| Formula | Symmetry | System | Functional | Remark | PL band width W(0 K) for hole capture by the -1 state [eV] |
|---|---|---|---|---|---|
| diamond cubic Si | Fd-3m, cubic | (N_i–O_i) defect complex, net spin 1 μB at charge 0 and 0 μB at charge -1 | HISS | one charge is never the lowest (negative U); such values missed their lab check | 0.17 |